one N atom on defective freestanding ML h-BN (single V_B) by r²SCAN+rVV10 (remark: r2SCAN+rVV10 missed the one such barrier measured; only between two bound sites, not for getting free; leaving the opening costs more; changing places with one of the sheet's atoms may be far easier) → barrier to pass through the sheet from where it lands 0.73 eV
one In atom on free-standing monolayer 1H-MoS2 with a 21.8° tilt boundary of pentagons and heptagons, with Mo-Mo bonds by r²SCAN+rVV10 (remark: not checked against measurements) → barrier to pass through the sheet from where it lands 3.07 eV
one Au atom on substrate-free monolayer 1H-WSe2 with an isolated O_Se point defect in the top Se sublayer by r²SCAN+rVV10 (remark: not checked against measurements) → barrier to pass through the sheet from where it lands (from above) 4.07 eV, barrier to pass through the sheet from where it lands (from below) 4.09 eV
one Hf atom on free-standing monolayer 1T-ZrS2 with two S vacancies, one in each face and as close as they can be by HSE06+rVV10 on r²SCAN+rVV10 geometries (remark: not checked against measurements; the empty opening is metastable; assumes that the spin changes freely) → barrier to pass through the sheet from where it lands 1.59 eV